{"formula": "non-crystalline InGaZnO4 formed by cooling at 3 kelvin per picosecond", "case": "In atom (bonded to 5 O; to 6 O without the defect; 2.14 Å from the defect) at an O vacancy (charge 0; the missing O was bonded to 3 In; nearest metals In at 1.9 Å, In at 2.0 Å, In at 2.1 Å, Zn at 2.9 Å and Ga at 3.4 Å)", "xc": "DFT-r2SCAN", "remark": "such values missed their lab check, which had only other elements; a learned potential made the glass", "quadrupole coupling C_Q of ¹¹⁵In [MHz]": -203, "field-gradient asymmetry η": 0.35}